{"compound": "Na3IrO4", "space_group": "Cmmm", "method": "HSE06", "calculated band gap [eV]": 2.26}